Relaxed structures from a DFT study of Tc on Ti's site in TiO2 (P42/mnm)

They can include metastable forms, forms that only their symmetry keeps from distorting, and reference structures, such as a clean host or a free molecule. Many lattices were held, and may come from another functional. Learned potentials proposed many of the starting structures, and made any amorphous part.

A supercell with the defect (96 O, 1 Tc and 47 Ti atoms, charge +3), relaxed in r2SCAN:
144
Lattice="0 9.1924 8.8595 9.1924 0 -8.8595 0 9.1924 -8.8595" pbc="T T T"
O 7.802 7.802 -14.814
Ti 9.186 9.181 -14.651
O 8.301 5.508 -13.287
Ti 6.937 6.938 -13.258
O 5.507 8.296 -13.29
O 8.295 10.078 -13.299
O 7.807 7.803 -11.808
Ti 4.597 9.18 -11.811
O 6.003 10.588 -11.816
O 7.792 12.385 -11.823
Ti 9.183 13.765 -11.81
O 8.298 5.497 -10.337
Ti 6.916 6.895 -10.321
O 5.502 8.289 -10.338
O 3.699 10.089 -10.335
O 8.303 10.095 -10.334
Ti 6.893 11.504 -10.334
O 5.489 12.887 -10.338
O 8.279 14.689 -10.329
O 7.793 3.197 -8.858
Ti 4.602 4.612 -8.859
O 5.998 5.993 -8.86
O 3.199 7.793 -8.86
O 7.804 7.796 -8.859
Ti 4.623 9.205 -8.861
O 1.377 10.562 -8.859
O 6.005 10.595 -8.858
O 3.188 12.373 -8.859
O 7.794 12.388 -8.861
O 8.311 0.884 -7.512
O 0.883 8.311 -7.51
Ti 6.83 2.383 -7.383
O 5.489 3.713 -7.382
O 3.713 5.496 -7.381
O 8.297 5.494 -7.381
Ti 2.384 6.846 -7.382
Ti 6.916 6.897 -7.398
O 5.505 8.29 -7.381
O 3.702 10.089 -7.383
O 8.304 10.097 -7.385
Ti 2.279 11.442 -7.379
Ti 6.904 11.516 -7.383
O 5.491 12.89 -7.381
O 8.279 14.694 -7.391
Ti 6.783 15.985 -7.308
O 6.02 1.386 -5.928
O 3.2 3.2 -5.896
O 7.8 3.18 -5.914
Ti 4.629 4.631 -5.855
O 1.388 6.026 -5.926
O 6.005 5.997 -5.895
O 3.186 7.803 -5.914
O 7.808 7.802 -5.91
Ti 4.618 9.192 -5.906
O 1.375 10.559 -5.934
O 6.008 10.592 -5.902
O 3.189 12.374 -5.91
O 7.795 12.391 -5.896
Ti 4.544 13.733 -5.927
Ti 9.19 13.793 -5.904
O 5.984 15.176 -5.877
Ti 6.949 6.923 -4.461
O 3.698 0.9 -4.431
Ti 6.864 2.285 -4.434
O 0.904 3.699 -4.432
O 5.486 3.688 -4.43
O 3.693 5.489 -4.429
O 8.3 5.502 -4.43
Ti 2.301 6.878 -4.432
O 0.89 8.296 -4.438
O 5.513 8.296 -4.428
O 3.704 10.093 -4.429
O 8.298 10.08 -4.42
Ti 2.311 11.489 -4.403
Ti 6.881 11.491 -4.425
O 0.904 12.885 -4.427
O 5.49 12.884 -4.429
O 3.69 14.677 -4.43
Ti 2.287 16.054 -4.425
Ti 9.187 9.179 -3.068
O 1.403 6.003 -2.957
O 5.985 5.982 -2.982
O 3.199 7.794 -2.961
Ti 4.599 9.184 -2.954
O 1.401 10.589 -2.955
O 3.202 12.39 -2.963
Ti 4.63 13.822 -3.004
O 6.003 15.192 -2.965
O 3.187 3.183 -2.949
Ti 4.543 4.539 -2.932
Ti 0.01 4.596 -2.95
O 7.805 7.799 -2.905
Ti 0.022 9.216 -2.891
O 6.025 10.581 -2.933
O 7.803 12.376 -2.942
O 1.386 15.212 -2.932
O 3.181 16.991 -2.945
Ti 6.788 6.789 -1.552
Ti 2.272 2.254 -1.48
O 0.904 3.692 -1.476
O 3.699 5.488 -1.479
Ti 2.317 6.896 -1.475
O 0.906 8.302 -1.475
O 5.501 8.28 -1.467
O 3.705 10.098 -1.48
Ti 2.32 11.508 -1.472
Ti 6.832 11.576 -1.474
O 0.906 12.895 -1.478
O 5.491 12.906 -1.476
O 3.711 14.685 -1.478
Ti 2.375 16.026 -1.475
O 8.312 10.077 -1.347
O 0.883 17.502 -1.349
Ti 4.543 4.543 0
Ti 0.031 4.601 0.003
O 1.407 6 -0.001
O 5.997 5.996 0
O 3.196 7.793 0.001
O 7.831 7.833 0
Tc 9.099 9.105 0
Ti 0.027 9.215 0
Ti 4.608 9.204 0
O 1.407 10.6 0
O 5.996 10.603 0
O 3.21 12.405 0
Ti 0.005 13.814 0.001
O 1.41 15.19 0.001
O 0.904 3.69 1.476
O 3.698 5.487 1.479
Ti 2.316 6.895 1.476
O 0.905 8.302 1.476
O 5.497 8.279 1.469
O 3.702 10.097 1.479
Ti 2.31 11.518 1.472
O 0.905 12.899 1.48
Ti 0.022 9.216 2.89
Ti 0.004 4.584 2.95
O 1.4 5.999 2.955
O 3.195 7.79 2.964
Ti 4.578 9.184 2.951
O 1.399 10.591 2.955
O 0.888 8.293 4.438
Ti 2.305 11.494 4.403
O 1.373 10.56 5.934
